DFT results

Compound	Symmetry	Case	Theory	Remark	Result
BaCuGe	P6_3/mmc	-	r2SCAN meta-GGA	-	bulk modulus K 51 GPa
NaIrSeS	P3m1	-	HSE06 hybrid DFT	-	calculated E_gap 2.01 eV
ordered Sr0.5Ca0.5O	I-42d	-	HSE06 hybrid DFT	-	calculated E_gap 4.10 eV
polar orthorhombic HfO2	Pca2_1	(111) facet, alternative termination	r2SCAN meta-GGA	may be polar	surface energy per unit area 1.65 J/m²
HfCu2	I4/mmm	(110) facet	r2SCAN meta-GGA	-	work function 4.32 eV
RhTiVO6	P4_2nm	-	r²SCAN+U	-	crystallographic density D_x 5.37 g/cc; energy relative to the most stable decomposition products 36 meV per atom
Ca3Ga2Te2O12	I4_1/acd	-	r2SCAN meta-GGA	-	crystallographic density D_x 4.76 g/cc; energy relative to the most stable decomposition products 29 meV per atom; cohesive energy per atom 4.81 eV/atom
LiMnScWO6	R3	-	r2SCAN meta-GGA	-	volume 10.9 Å³/atom
KVF6	R-3m	-	r2SCAN meta-GGA	-	bulk modulus K 23 GPa
Pt8Ge5As3Se8	P1	(001) surface	the study of adsorption in HSE06+D4 (starting from r²SCAN's structures)	on one of two sides that nearly tie	HSE06-D4 E_ad of H -0.33 eV; HSE06-D4 E_ad of S 0.55 eV; HSE06+D4 adsorption energy difference (H minus S) -0.88 eV
Cd31Te32	P-43m	no spin	r2SCAN meta-GGA	-	crystallographic density D_x 5.66 g/cc; cohesive energy per atom 2.21 eV/atom; electronic density of states at the Fermi level N(E_F) 0.296 per eV per atom
KTi6O4N4	P2_1/m	-	r2SCAN meta-GGA	-	volume 11.6 Å³/atom